{"formula": "Sc4HfN5(010) surface", "sg": "Immm, orthorhombic", "case": "4.5 Å thick film", "xc": "r²SCAN+SOC", "work function [eV]": 2.16}
{"formula": "AgCu2(11-20) surface", "sg": "P-3m1, trigonal", "case": "6.7 Å thick film", "xc": "HSE06", "work function [eV]": 4.10}
{"formula": "ScVSb", "case": "(001) film, about 13 Å thick (on the ordered crystal's own axes), with Zr for the outermost Sc", "xc": "PBEsol", "work function [eV]": 4.08}
{"formula": "Ba2SrGa(110) surface", "sg": "P4/mmm, tetragonal", "case": "8.7 Å thick film", "xc": "PBEsol", "work function [eV]": 2.64}